DFT results

HISS run on La2Cu2GeSn [P-6m2, #187] finished: density of states within about 0.4 eV of the Fermi energy = 0.197 states/eV per atom
hybrid DFT (HSE06) run on YPt2Al3 [P-3m1, #164] (remark: doubtful) finished: density of states within about 0.4 eV of the Fermi energy = 0.302 states/eV per atom
DFT (LDA) run on La3CoGa3Ge2 [P31m] finished: density of states within about 0.4 eV of the Fermi energy = 0.496 states/eV per atom, maximum local spin moment = 0.000 μB
hybrid DFT (HSE06) run on Ta2Fe3Co [R-3m, #166], neutral Ta-on-Fe antisite defect, 24 atoms/cell finished: density of states within about 0.4 eV of the Fermi energy = 0.552 states/eV per atom, spin polarization ratio near the Fermi energy = 46.88 %, M_tot per cell = 38.66 μB, maximum local spin moment = 3.100 μB
r2SCAN+rVV10+SOC run on MgLa2Pd3As4 [C222] finished: density of states within about 0.4 eV of the Fermi energy = 0.316 states/eV per atom
TPSS run on La3HfBi5 [P6_3/mcm, #193] finished: density of states within about 0.4 eV of the Fermi energy = 0.394 states/eV per atom
r2SCAN+rVV10 run on CoNi7 [P-6m2, #187], neutral interstitial C, 24 atoms/cell finished: density of states within about 0.4 eV of the Fermi energy = 1.229 states/eV per atom, spin polarization ratio near the Fermi energy = -72.73 %, maximum local spin moment = 2.056 μB
r2SCAN+rVV10 run on MoFe4 [P-1, #2] (remark: doubtful) finished: density of states within about 0.4 eV of the Fermi energy = 0.589 states/eV per atom, spin polarization ratio near the Fermi energy = -3.60 %, maximum local spin moment = 2.574 μB